First-principles data

When TiNiCu2 [Pmmn] is calculated with r2SCAN meta-GGA, the transport spin polarisation Pt (negative for minority spin) is 0.00 %, the lowest intraband plasma frequency over all polarization directions is 2.92 eV, the maximum directional plasma frequency ωp,max is 4.78 eV, the resistivity–mean free path product is 13.3 10⁻¹⁶ Ω m², the ρ0λ along the optimal transport axis is 8.6 10⁻¹⁶ Ω m² and the resistivity–mean free path product along the least favorable axis is 20.1 10⁻¹⁶ Ω m². When tetragonal HfCo2Si2 [I4/mmm] is calculated with r2SCAN meta-GGA, the transport spin polarisation Pt (negative for minority spin) is 0.00 %, the lowest intraband plasma frequency over all polarization directions is 3.78 eV, the maximum directional plasma frequency ωp,max is 5.68 eV, the resistivity–mean free path product is 12.8 10⁻¹⁶ Ω m², the ρ0λ along the optimal transport axis is 8.5 10⁻¹⁶ Ω m² and the resistivity–mean free path product along the least favorable axis is 17.2 10⁻¹⁶ Ω m². We ran r2SCAN meta-GGA on orthorhombic MoReIr2 [Cmcm] and found that its transport spin polarisation Pt (negative for minority spin) is 0.00 %, its lowest intraband plasma frequency over all polarization directions is 5.10 eV, its maximum directional plasma frequency ωp,max is 6.69 eV, its resistivity–mean free path product is 10.3 10⁻¹⁶ Ω m², its ρ0λ along the optimal transport axis is 7.7 10⁻¹⁶ Ω m² and its resistivity–mean free path product along the least favorable axis is 13.4 10⁻¹⁶ Ω m². We ran r2SCAN meta-GGA on Y3Ni2Cu9 [Immm] and found that its transport spin polarisation Pt (negative for minority spin) is 0.00 %, its lowest intraband plasma frequency over all polarization directions is 2.90 eV, its maximum directional plasma frequency ωp,max is 4.73 eV, its resistivity–mean free path product is 16.3 10⁻¹⁶ Ω m², its ρ0λ along the optimal transport axis is 11.4 10⁻¹⁶ Ω m² and its resistivity–mean free path product along the least favorable axis is 23.1 10⁻¹⁶ Ω m².